Calculated properties

Compound  Space group  Case  Theory  Result
BaPtZnAl2  I4mm  -  HSEsol+SOC  DOS near E_F (about ±0.2 eV) 0.573 states/eV per atom
TiHfNbC3  Imm2  -  r2SCAN+SOC  DOS near E_F (about ±0.2 eV) 0.261 states/eV per atom
Ca1 In1 Rh2 Si1  I4mm  at 5 gigapascals  rMS-RPBEl  DOS near E_F (about ±0.2 eV) 0.405 states/eV per atom
Nb5 Ta1  Cmmm  lattice parameters set to TaMo5 values  DFT-HSE06  DOS near E_F (about ±0.2 eV) 1.055 states/eV per atom
RuRhP  F-43m  -  HSE12  DOS near E_F (about ±0.2 eV) 0.570 states/eV per atom; Fermi-surface average of v_F 7.443 10⁵ m/s
In1 Ta3  P4/mmm  -  DFT-PBEsol  DOS near E_F (about ±0.2 eV) 0.556 states/eV per atom; Fermi-surface average of v_F 3.682 10⁵ m/s; modulus of rigidity (Hill average) 80.21 GPa; aggregate Young's modulus Y (VRH) 207.8 GPa; C11 255.1 GPa; C12 151.8 GPa
Cl6 Li1 Mo1  R-3  -  vdW-DF  DOS near E_F (about ±0.2 eV) 0.640 states/eV per atom; spin polarization near E_F 99.91 %; largest atomic spin magnetic moment 0.928 μB
Au2 Nb1 V1  P4/mmm  -  DFT-r2SCAN  DOS near E_F (about ±0.2 eV) 1.085 states/eV per atom; Fermi-surface average of v_F 3.583 10⁵ m/s
WC-type HfS  P-6m2  (11-20) biaxial strain, ε_∥ = +2.4%, ε_⊥ = 0  BLYP  DOS near E_F (about ±0.2 eV) 0.080 states/eV per atom; E_strain 19.40 meV per atom; average of the two in-plane principal stresses (tension taken as positive) 6.785 GPa
Cu1 Hf2 Ru1  Fm-3m  -  DFT-r2SCAN  DOS near E_F (about ±0.2 eV) 0.680 states/eV per atom; Fermi-surface average of v_F 3.783 10⁵ m/s
Au1 Cu1 Ir1 Ti1  Pmmm  -  r2SCAN+D3(BJ)  DOS near E_F (about ±0.2 eV) 0.884 states/eV per atom; Fermi-surface average of v_F 2.679 10⁵ m/s; isotropically averaged Drude plasma energy 3.994 eV; ρ × λ (directional average) 10.67 10⁻¹⁶ Ω m²
Cu1 Ir2 Ta1  I4/mmm  -  optB88-vdW  DOS near E_F (about ±0.2 eV) 0.513 states/eV per atom; Fermi-surface average of v_F 5.445 10⁵ m/s